First-principles data

Calculations on a surface Hf atom (bonded to 6 O, and to Co of the adsorbate; 1.6 Å below the adsorbate-free surface's top heavy atom) beside intact adsorbed CoCp(CO)2 on hydroxylated monoclinic HfO2(-111), with 2.3 terminal OH and 2.3 bridging OH per nm² (coverage 0.76 per nm²) with HSE06 ΔSCF on r2SCAN+rVV10 geometries (remark: its lab check passed, but had no case like this; a bond of the surface opens; less sure, as electrons probably drifted into a level that the hole pulls down; less sure for a transition metal in a compound) yield an EB(Hf 4f7/2) − EB(substrate Hf 4f7/2) of 0.09 eV. Calculations on the reaction F* + BuSH → SBu* + HF (BuSH = butanethiol) on F-terminated amorphous SiO2 (4.1 F nm⁻²) (1.45 nm² supercell) with r2SCAN+rVV10 (remark: one patch of a glass that a learned potential made; the slab has a lower form) yield a dTS(H–F) of the bond formed in the reaction of 1.21 Å, a dTS(S–Si) of the bond formed in the reaction of 2.25 Å, a F–Si separation at the saddle point for the bond that breaks of 1.92 Å, a H–S separation at the saddle point for the bond that breaks of 1.57 Å, a lower bound on the imaginary frequency of the transition state of 771 cm⁻¹ and a zero-point vibrational energy (ZPVE) correction to the transition-state energy vs separated reactants of -0.05 eV. With rev-vdW-DF2, we obtain for CHCCH on the silicon-terminated PtSi(011) surface, Miller index referred to axes b < a < c a q_Bader(ads) of -1.25 e, an adsorbate-induced work function change, one adsorbate per 1.58 nm² of -0.19 eV and a largest harmonic frequency of the adsorbed species of 3079 cm⁻¹. Calculations on intact adsorbed CoCp(CO)2 on bare Ir(111) surface (adsorbate coverage of 0.98 per nm²) with r2SCAN on r2SCAN+rVV10 geometries (remark: partly dissociated, with a bond stretched by over 18%; at best metastable, as a reacted form is lower) yield a surface work function in the presence of the adsorbate of 4.61 eV. With scalar-relativistic CCSD(T), we obtain for an isolated pair of neutral Cd and W atoms (lowest electronic state found, relative to the separate atoms) (remark: not checked against measurements; lacks spin-orbit coupling, which matters here) an interaction potential at an internuclear distance of 1.8 Å of 10.32 eV, an interaction potential at an internuclear distance of 2 Å of 4.308 eV, an interaction potential at an internuclear distance of 2.2 Å of 1.458 eV, an interaction potential at an internuclear distance of 2.4 Å of 0.173 eV and an interaction potential at an internuclear distance of 2.6 Å of -0.335 eV. With r2SCAN, we obtain for Mo at the Rh(111)/α-Al2O3(0001) coincidence interface with Al-terminated α-Al2O3 (solute coverage 1 atom per 0.75 nm², 3:1 coincidence cell, 30° rotation, Al2O3 strained -2.2% and -2.2%) (remark: this method missed its lab check; an idealized interface, with no sites tried inside the Al2O3; the cell's two interfaces act on each other across the thin layer; the host has moments that may be an artifact) a Rice-Wang embrittlement energy per solute atom, signed negative for embrittlers and positive for cohesion enhancers, solute ending up on the Rh fracture surface of -0.08 eV and a change in work of separation per area for cleavage that leaves the solute on rhodium of -0.02 J/m². With rev-vdW-DF2//r2SCAN+rVV10, we obtain for the etch step (*N)3Si(NH2) + HF(g) → (*N)3SiF + NH3(g) (HF replacing NH2) on amorphous Si3N4 with NH2 and NH surface densities of 4.3 and 4.3 nm⁻² (scission of the 1.72 Å bond at the Si with starting Si-N bonds of 1.72, 1.75, 1.77 and 1.77 Å, in-plane cell area 1.16 nm²) (remark: not checked against measurements; one patch of a glass that a learned potential made; one site of one small amorphous model; the surface is metastable, as it has a lower form) an E_ads = E(surface + reactant) − E(surface) − E(reactant) of -0.97 eV. With LAK on r2SCAN geometries, we obtain for a Zn atom (bonded to 4 O; 3.88 Å from the defect) at an O vacancy holding two H (charge 0; as two H on metals; the missing O was bonded to 3 Ga; nearest metals Ga at 1.6 Å, Ga at 2.1 Å, Ga at 2.8 Å, Ga at 2.9 Å and Zn at 3.3 Å) in amorphous phase of InGaZnO4 (3 K/ps quench) (remark: such values missed their lab check; a learned potential made the glass; includes a lasting rearrangement of the glass) a ⁶⁷Zn C_Q of -22.4 MHz. With PBEsol on rescaled r2SCAN geometries, we obtain for an unsupported 1.72-nm-thick nanosheet with (100) faces, made of TaAs (I41md) (thickness of 10 atomic planes) a g(EF), electronic density of states per atom at the Fermi level of 0.279 states/(eV atom). With HSE06, we obtain for interstitial Cu (Cu_i) diffusion in corundum (Al2O3) (path: the lowest for long-range travel, charge +2) (remark: the supercell may bias an open shell's anisotropy; not checked against measurements) a rate of change of the diffusion barrier with equibiaxial tensile strain in the (001) plane of -39 meV/%, a smallest signed change in migration barrier per unit tensile strain over all orientations, uniaxial stress along [100] of -50 meV/% and a maximum strain derivative of the migration barrier over orientations, uniaxial stress along [100] (tensile strain positive) of 6 meV/%. With DLPNO-CCSD(T)/CBS//B3LYP-D4 plus ωB97M-V/SMD solvation, we obtain for Si–N bond cleavage by F⁻ in the silicon nitride cluster model SiF3-NHSiH3 in aqueous solution (associative pathway, 3 additional explicit waters, etchant concentration 1 mol/L) (remark: this method missed its lab check; ωB97M-V's Si-N barriers are far below those from measured etch rates) a Δ‡G at 25 °C (greatest increase from the reactants or any preceding local minimum) of 58.1 kJ/mol and a log10 of the reaction rate per bond in 1/s from the Eyring equation at 25 °C with 1 M etchant of 2.6. With r2SCAN+rVV10 on r2SCAN geometries, we obtain for an added Ge atom in a-Al2O3 (charge state +3, EF at midgap, averaged over the lowest-energy site of each cell) (remark: not checked against measurements; a learned potential made the glass) an E_sol vs. bulk Ge of 3.11 eV and an insertion energy relative to an isolated Ge atom of -0.95 eV.